Calculated properties

BaAg2InSe4 in I-42m, neutral vacant barium site (Va_Ba), 32-site supercell by r²SCAN (remark: doubtful: the average over energy may be far from the value at the Fermi level itself, and can even change the other way) => density of states within about 0.4 eV of the Fermi energy 0.353 states/eV per atom
Sn5Se7 in C2/m by GGA-PBEsol (remark: doubtful) => density of states within about 0.4 eV of the Fermi energy 0.313 states/eV per atom
YTaCo4B4 in P4/mmm, neutral vacant tantalum site (Va_Ta), 40-site supercell by OFR2 => density of states within about 0.4 eV of the Fermi energy 0.492 states/eV per atom
Pt13Ni3 in Amm2, cobalt-for-nickel substitution (Co_Ni) (next to 2 Ni and 10 Pt), on 1 of 6 sublattice sites by HSE06 => density of states within about 0.4 eV of the Fermi energy 0.567 states/eV per atom, spin polarisation near the Fermi level -18.36 %, total spin magnetic moment of the cell 17.97 μB, maximum local spin moment 2.503 μB
Ba4Cu2O4IClBr2 in Amm2 by GGA-PBEsol (remark: doubtful: it relaxed to a cell whose proportions differ from the given one's by over 8%) => density of states within about 0.4 eV of the Fermi energy 0.201 states/eV per atom, ΔH_mix relative to Ba2CuO2ClBr (I4mm) and Ba2CuO2IBr (I4mm) 6.151 meV atom⁻¹
Ca3Ni8In in R3m, neutral vacant nickel site (Va_Ni) (site 1 of 4), 36-site supercell by LDA => density of states within about 0.4 eV of the Fermi energy 0.925 states/eV per atom
D022 Pd3In, antimony-for-palladium substitution (Sb_Pd) (site 2 of 2), 4.17% Sb doping by MS0 (remark: doubtful: the average over energy may be far from the value at the Fermi level itself, and can even change the other way) => density of states within about 0.4 eV of the Fermi energy 0.509 states/eV per atom
B2 TiRu in Pm-3m, Cu substituting for Ti, 1 in 16 by r2SCAN+rVV10 => density of states within about 0.4 eV of the Fermi energy 0.346 states/eV per atom
TaRhCu4 in F-43m by HSE03 => density of states within about 0.4 eV of the Fermi energy 0.259 states/eV per atom
Ti4Ru2NiAl9 in P4mm by HSE12s => density of states within about 0.4 eV of the Fermi energy 0.498 states/eV per atom
Y4PdGa12 in Im-3m by LDA => density of states within about 0.4 eV of the Fermi energy 0.252 states/eV per atom
Pd7Ag6 in R-3m by HSE06 (remark: doubtful) => density of states within about 0.4 eV of the Fermi energy 0.367 states/eV per atom